Calculated properties

1. gas-phase reaction MoO(CH3O)3Cl + CH3OH → MoO(CH3O)4 + HCl: PW6B95-D3(BJ)//ωB97X-D3(BJ) (remark: the same calculation in ωB97M-V missed its lab check on activation energies; the saddle lies below the separated products) ΔH‡ (298 K, singlet path, vs. separated reactants) 3.9 kJ mol⁻¹
2. Ta(CH3)3Cl2 + GeH4 → TaH(CH3)3Cl + GeH3Cl (gas-phase ligand exchange): CCSD(T)//ωB97X-D3(BJ) (remark: not checked against measurements; its basis overbinds saddles with such heavy atoms, so the barrier is probably too low) ΔH‡ (298 K, singlet path, vs. separated reactants) 129.2 kJ mol⁻¹
3. the gas-phase oxidative addition Rh(MeCp) + CH3OH → RhH(CH3O)(MeCp): r2SCAN-D4//ωB97X-D3(BJ) (remark: the same calculation in ωB97M-V missed its lab check on activation energies) ΔH‡ (298 K, triplet path, vs. separated reactants) -20.6 kJ mol⁻¹
4. the gas-phase reaction Hf(CH3O)(MeCp)2(CH3) + B(OH)(OSiH3)2 → Hf(OB(OSiH3)2)(CH3O)(MeCp)2 + CH4, second reactant: a molecular model of boron's hydroxyl; surface modeled: silica: r2SCAN-D4//ωB97X-D3(BJ) (remark: not checked against measurements; another of the model's groups binds in the highest saddle, which may lie too low) ΔH‡ (298 K, singlet path, vs. separated reactants) 7.2 kJ mol⁻¹
5. gas-phase reaction W(CH3)5(NH2) + NH3 → W(CH3)4(NH2)2 + CH4: ωB97M-V//ωB97X-D3(BJ) (remark: this method missed its lab check on activation energies) ΔH‡ (298 K, singlet path, vs. separated reactants) 55.0 kJ mol⁻¹
6. homogeneous gas-phase ligand metathesis MoI4 + SiH3N(CH3)2 → Mo(N(CH3)2)I3 + SiH3I: r2SCAN-D4//ωB97X-D3(BJ) (remark: not checked against measurements) ΔH‡ (298 K, triplet path, vs. separated reactants) 36.7 kJ mol⁻¹
7. Rh(hfac)(CO)2 + SiH2Cl2 → Rh(SiH2Cl)(hfac)Cl(CO)2 (gas phase, oxidative addition), hfac: hexafluoroacetylacetonate: r2SCAN-D4//ωB97X-D3(BJ) (remark: the same calculation in ωB97M-V missed its lab check on activation energies) ΔH‡ (298 K, singlet path, vs. separated reactants) 77.6 kJ mol⁻¹
8. gas-phase reaction NbH2F3 + H2 → NbH3F2 + HF: r2SCAN-D4//ωB97X-D3(BJ) (remark: the same calculation in ωB97M-V missed its lab check on activation energies; the saddle lies below the separated products) ΔH‡ (298 K, singlet path, vs. separated reactants) 117.5 kJ mol⁻¹
9. gas-phase reaction WO(OH)Cl3 + H2O → WO(OH)2Cl2 + HCl: ωB97M-V//ωB97X-D3(BJ) (remark: this method missed its lab check on activation energies) ΔH‡ (298 K, singlet path, vs. separated reactants) -4.7 kJ mol⁻¹
10. gas-phase protolysis Hf(N(CH3)2)4 + CH3CH(CH3)OH → Hf(CH3CH(CH3)O)(N(CH3)2)3 + HN(CH3)2: r2SCAN-D4//ωB97X-D3(BJ) (remark: the same calculation in ωB97M-V missed its lab check on activation energies) ΔH‡ (298 K, singlet path, vs. separated reactants) -53.0 kJ mol⁻¹
11. the gas-phase oxidative addition Ir(EtCp)(CO) + CH4 → IrH(EtCp)(CH3)(CO): PBE0-D3(BJ)//ωB97X-D3(BJ) (remark: the same calculation in ωB97M-V missed its lab check on activation energies; strong spin-orbit coupling is left out) ΔH‡ (298 K, triplet path, vs. separated reactants) 134.0 kJ mol⁻¹
12. gas-phase reaction PtF6 + N2H4 → Pt(NH2NH)F5 + HF: PBE0-D3(BJ)//ωB97X-D3(BJ) (remark: the same calculation in ωB97M-V missed its lab check on activation energies; strong spin-orbit coupling is left out) ΔH‡ (298 K, triplet path, vs. separated reactants) -180.1 kJ mol⁻¹
13. gas-phase reaction between SiCl(CH3)3 and GeH2 yielding the insertion product CH3Si(CH3)2GeH2Cl: PBE0-D3(BJ)//ωB97X-D3(BJ) (remark: the same calculation in ωB97M-V missed its lab check on activation energies) ΔH‡ (298 K, singlet path, vs. separated reactants) 0.7 kJ mol⁻¹
14. gas-phase ligand exchange Rh(hfac)(CO)2 + Zn(C2H5)2 → Rh(C2H5)(CO)2 + Zn(C2H5)(hfac), hfac: hexafluoroacetylacetonate: ωB97M-V//ωB97X-D3(BJ) (remark: not checked against measurements) ΔH‡ (298 K, singlet path, vs. separated reactants) 13.0 kJ mol⁻¹
15. gas-phase oxidative addition Cu(hfac) + H2O → CuH(hfac)(OH), hfac: hexafluoroacetylacetonate: r2SCAN-D4//ωB97X-D3(BJ) (remark: the same calculation in ωB97M-V missed its lab check on activation energies) ΔH‡ (298 K, singlet path, vs. separated reactants) 39.6 kJ mol⁻¹
16. gas-phase silylation Ni(tmeda)Cl2 + SiH4 → Ni(tmeda)(SiH3)Cl + HCl, tmeda: tetramethylethylenediamine: PBE0-D3(BJ)//ωB97X-D3(BJ) (remark: not checked against measurements; the saddle lies below the separated products) ΔH‡ (298 K, triplet path, vs. separated reactants) 129.6 kJ mol⁻¹
17. gas-phase reaction SiHCl3 + PH3 → PH2SiCl3 + H2: CCSD(T)//ωB97X-D3(BJ) (remark: the same calculation in ωB97M-V missed its lab check on activation energies) ΔH‡ (298 K, singlet path, vs. separated reactants) 243.0 kJ mol⁻¹
18. the gas-phase ligand exchange In(CH3)3 + SiCl(CH3)3 → In(CH3)2Cl + Si(CH3)4: PW6B95-D3(BJ)//ωB97X-D3(BJ) (remark: not checked against measurements) ΔH‡ (298 K, singlet path, vs. separated reactants) 116.6 kJ mol⁻¹
19. gas-phase oxidative addition TaHCp2 + CH4 → TaH2(CH3)Cp2: ωB97M-V//ωB97X-D3(BJ) (remark: this method missed its lab check on activation energies; strong spin-orbit coupling is left out) ΔH‡ (298 K, singlet path, vs. separated reactants) 32.9 kJ mol⁻¹
20. gas-phase protolysis W((CH3)3CN)2(N(CH3)2)2 + CH3OH → W((CH3)3CN)2(N(CH3)2)(CH3O) + HN(CH3)2: ωB97M-V//ωB97X-D3(BJ) (remark: this method missed its lab check on activation energies) ΔH‡ (298 K, singlet path, vs. separated reactants) 1.8 kJ mol⁻¹
21. gas-phase reaction W(OH)Cl4 + H2O → W(OH)2Cl3 + HCl: ωB97M-V//ωB97X-D3(BJ) (remark: this method missed its lab check on activation energies; strong spin-orbit coupling is left out) activation enthalpy at 298 K relative to the separated reactants on the doublet surface -3.4 kJ mol⁻¹
22. the gas-phase oxidative addition RhCp + HF → RhHCpF: PW6B95-D3(BJ)//ωB97X-D3(BJ) (remark: the same calculation in ωB97M-V missed its lab check on activation energies) ΔH‡ (298 K, triplet path, vs. separated reactants) 44.3 kJ mol⁻¹
23. gas-phase protolysis Sc(Me-amd)3 + N2H4 → Sc(Me-amd)2(NH2NH) + HMe-amd, HMe-amd: N,N'-dimethylacetamidine, Me-amd: N,N'-dimethylacetamidinate: PW6B95-D3(BJ)//ωB97X-D3(BJ) (remark: the same calculation in ωB97M-V missed its lab check on activation energies; the saddle lies below the separated products) ΔH‡ (298 K, singlet path, vs. separated reactants) -25.8 kJ mol⁻¹
24. gas-phase protolysis Hf(N(CH3)2)4 + (CH3)2NNH2 → Hf(CH3N(CH3)NH)(N(CH3)2)3 + HN(CH3)2: PBE0-D3(BJ)//ωB97X-D3(BJ) (remark: the same calculation in ωB97M-V missed its lab check on activation energies) ΔH‡ (298 K, singlet path, vs. separated reactants) -24.3 kJ mol⁻¹